Relaxed structures from a DFT study of the aqueous oxidation of the Si-H bond of SiH(SiH3)2-H (a cluster model of silicon) by H2O2; no further explicit waters, one-step oxidation

They can include metastable forms and fragments. Learned potentials proposed many of the starting structures.

The reactants' complex (10 H, 2 O and 3 Si atoms, singlet), relaxed in B3LYP-D4 in a continuum of water:
15
pbc="F F F"
Si 1.018 -1.569 1.381
Si 1.195 0.512 0.309
Si -0.768 1.763 0.615
H 1.412 0.302 -1.151
O -1.171 -0.161 -2.892
O -1.307 -1.301 -2.028
H 2.218 -2.41 1.128
H 0.879 -1.374 2.848
H -0.182 -2.295 0.887
H 2.367 1.259 0.843
H -1.931 0.988 0.104
H -0.985 2.04 2.059
H -0.707 3.058 -0.113
H -0.252 0.122 -2.729
H -1.787 -0.934 -1.262

The products' complex (10 H, 2 O and 3 Si atoms, singlet), relaxed in B3LYP-D4 in a continuum of water:
15
pbc="F F F"
Si 2.152 -0.343 -0.091
Si -0.024 -1.182 0.24
Si -1.377 -0.608 -1.602
H 0.025 2.458 1.529
O -0.674 -0.625 1.669
O -0.85 2.084 1.721
H 3.06 -0.719 1.026
H 2.118 1.143 -0.179
H 2.724 -0.87 -1.36
H 0.03 -2.663 0.369
H -1.47 0.872 -1.728
H -0.79 -1.146 -2.86
H -2.757 -1.147 -1.458
H -1.407 2.386 0.985
H -0.762 0.36 1.739
